Computed values

zinc blende boron monophosphide [No. 216]
functional: PBEsol
hole effective mass (harmonic mean over directions): 0.278 m0